Computed values

layered hexagonal (held flat) AlN with Y on 25% of the cation sites, with the dopants confined to every second basal plane, stress-free, Al36Y12N48 cell by PBEsol (remark: not checked against measurements) → E − E_wz 163.2 meV per formula unit
wurtzite GaN (P63mc), Mo on Ga's site, charge +2, spin 1/2, about Cs symmetry, nucleus: Mo with 4 N at 1.90 to 1.93 Å, part of the defect and with the most spin by DD-PBE0 on HSE06 geometries (remark: not checked against measurements) → quadrupole coupling constant e²qQ/h of ⁹⁵Mo -6.00 MHz
(0001) surface of α-Al2O3, hydroxylated with 15.3 bridging OH per nm², reaction O-H* + O-Ta(NtBu)(NEt2)2* → (O)2Ta(NtBu)(NEt2)* + HNEt2 (later ligand exchange; following O-H* + Ta(NtBu)(NEt2)3 → O-Ta(NtBu)(NEt2)2* + HNEt2; the grafted Ta is bonded to one O and two OH of the surface), 1.37 nm² supercell by HSE06-D3(BJ)//r²SCAN+rVV10 → lowest unoccupied orbital energy of the slab on the vacuum scale after the step, once any gaseous product has left -1.04 eV
ordered Ga0.75Al0.25P (P-43m), Cr(Ga) center, alloy with ordered site occupancies by DD-RSH-CAM (remark: this method missed its lab check) → q_max (stable charge states) 1 e
gaseous SiMe2(NEtMe), name: (ethylmethylamido)dimethylsilicon by G0W0@ωB97X-D3(BJ)//ωB97X-D3(BJ) (remark: not checked against measurements) → IE of occupied level 13, numbered from the top with degenerate levels merged 15.0 eV, IE of occupied level 14, numbered from the top with degenerate levels merged 15.0 eV, IE of occupied level 15, numbered from the top with degenerate levels merged 15.8 eV, IE of occupied level 16, numbered from the top with degenerate levels merged 16.9 eV, IE of occupied level 17, numbered from the top with degenerate levels merged 19.7 eV, IE of occupied level 18, numbered from the top with degenerate levels merged 21.9 eV
amorphous phase of Hf2Si2O5N2, reaction Hf-O + HCl → Hf-Cl + H-O of one molecule with one Hf-O bond, at one 2.02 Å bond picked for a low transition state, with the attacked Hf bonded to 3 O and 2 N, and the leaving O to 1 Si and 1 Hf at an angle of 104° to the bond by transition-state theory on r²SCAN+rVV10 (remark: not checked against measurements; a learned potential made the glass; may be several orders of magnitude too high; the search is unsure in glasses with a metal; the attacked bond doesn't fully break; no tunnelling or back reaction) → decadic logarithm of the rate coefficient in s⁻¹ for a molecule in the site neighbouring the bond at 25 °C 12.1, log₁₀ k_eff (effective rate per bond in s⁻¹, equilibrium with 1 bar gas, 25 °C) 1.5
amorphous InGaZnO4 (cooled at 3 K/ps), In atom (neighbours O at 2.04, 2.07, 2.10, 2.24, 2.30 and 2.62 Å; nearest metal Ga at 2.95 Å; 3.1 Å from the defect) at interstitial H (charge +1; as a hydroxyl; nearest metals Ga at 2.5 Å, In at 2.7 Å, Ga at 2.9 Å, In at 3.1 Å and Zn at 3.1 Å) by LAK ΔSCF on r²SCAN geometries (remark: not checked against measurements; a learned potential made the glass; without the cell's charged background, about 0.2 eV higher per unit of positive charge) → ΔE_B(In 3d) with respect to the pristine-film In average 0.11 eV
rutile GeO2 (P42/mnm), (As(Ge) + F(O)) complex, charge +1, spin 1/2, about Cs symmetry, nucleus: F with 2 Ge at 1.92 to 1.98 Å, part of the defect, 2.25 Å from the atom with the most spin by DD-PBE0 on HSE06 geometries (remark: this charge is never the stable one) → Fermi contact hyperfine constant for ¹⁹F 515 MHz, anisotropic ¹⁹F hyperfine constant b (A∥ = a + 2b) 94.0 MHz, spin density integrated over the atom's Voronoi cell 0.064 electrons
R-stacked bilayer MoS2 sliding from the AbA BcB to the AbA CaC configuration, layers pressed together at 1 GPa, registry given from bottom to top, anions as capital letters by rev-vdW-DF2 (remark: not checked against measurements) → theoretical shear strength for interlayer slip 715 MPa
clean adatom-covered Ge(111)-(2×2) surface, reaction Sb(CH3)3(g) → Sb(CH3)2* + CH3* (dissociative adsorption; Sb(CH3)2 goes to the Ge adatom and CH3 to the Ge rest atom) at an adatom and the nearest rest atom (bare Ge and bare Ge), 1.66 nm² surface cell by r²SCAN+rVV10 (remark: not checked against measurements) → pre-reaction adsorption energy, negative when bound -0.83 eV, ΔE_rxn from the separated reactants to the product -1.64 eV
bare bixbyite-type Y2O3(111), ligand transfer O* + NbCl5 → O-NbCl4* + Cl*, which hands Cl to a top Y atom (originally bonded to 5 O), 1.94 nm² surface cell by HSE06-D3(BJ)//r²SCAN+rVV10 (remark: not checked against measurements) → binding energy of the reactant on the surface before reaction (negative if bound) -4.42 eV
amorphous Ga-Zn oxide (Ga:Zn = 1:5), Zn atom (neighbours O at 1.94, 1.98 and 2.05 Å; H at 1.66 Å; nearest metal Zn at 2.84 Å; 1.66 Å from the defect) at an O vacancy holding two H (charge 0; as two H on metals; the missing O was bonded to 2 Ga and 1 Zn; nearest metals Ga at 1.8 Å, Zn at 2.0 Å, Ga at 2.8 Å, Zn at 3.2 Å and Zn at 3.3 Å) by r²SCAN ΔSCF (remark: not checked against measurements; a learned potential made the glass; includes a lasting rearrangement of the glass) → ΔE_B(Zn 2p) with respect to the pristine-film Zn average 0.20 eV